Calculated properties

compound; space group; method; cell volume per atom [A^3/atom]
Sc₅Zn₂Sn; #140; DFT (r2SCAN); 21.3